crystal; system; method; remark; result
SiO2 on Si(001) (model 3); "Si atom (bonded to 1 O at 1.64 Å, 1 N at 1.71 Å and 2 Si at 2.29 to 2.34 Å; bonded to the added N; 2.5 Å into the Si from the interface) at a regular Si-Si bond with added NH (charge 0; 1.2 Å into the Si from the interface) in a stack"; HSE06 ΔSCF; "atoms' shifts narrowly missed their lab check; one small model of the interface; the frozen core made Si's shifts 12% too large in test molecules"; core-level Si 2p binding-energy shift (relative to the same atom without the defect) 0.46 eV
gaseous RuMe(CO)2; name: dicarbonyl(methyl)ruthenium; binary-encounter-Bethe (BEB) theory on G0W0 levels//ωB97X-D3(BJ); not checked against measurements; "electron-impact ionization rate coefficient (Maxwellian electrons, kT = 2 eV) 6.2e-16 m³/s; electron-impact ionization rate coefficient (Maxwellian electrons, kT = 3 eV) 4.2e-15 m³/s; electron-impact ionization rate coefficient (Maxwellian electrons, kT = 5 eV) 2.4e-14 m³/s; electron-impact ionization rate coefficient (Maxwellian electrons, kT = 10 eV) 1.1e-13 m³/s"
2×1-reconstructed Si(001) with all other surface sites terminated by Cl; reaction B(CH3)3(g) → B(CH3)2* + CH3* (dissociative adsorption) at the two atoms of one dimer (bare Si and bare Si), 2.36 nm² supercell; HSE06-D3(BJ)//r2SCAN+rVV10; its k-points omit Γ, so the gap may be too wide; "calculated gap of the thin slab with its surface states (before the step) 1.56 eV; highest occupied level of the slab (before the step, relative to vacuum) -6.31 eV; lowest unoccupied level of the slab (before the step, relative to vacuum) -4.75 eV; calculated gap of the thin slab with its surface states (at the transition state) 1.82 eV; calculated gap of the thin slab with its surface states (with the products adsorbed) 2.29 eV"
a-In–Ga–Zn–O with cation ratio In:Ga:Zn = 3:2:1; "O atom (bonded to 2 In and 1 Ga; 2.63 Å from the defect) at an O vacancy holding two H (charge +2; as one H on metal and a hydroxyl; the missing O was bonded to 3 In and 1 Ga; nearest metals In at 2.1 Å, In at 2.2 Å, Ga at 2.4 Å, In at 2.4 Å and Ga at 3.7 Å)"; HSE06 on r2SCAN geometries; "such values missed their lab check; a learned potential made the glass"; quadrupole coupling C_Q of ¹⁷O 5.31 MHz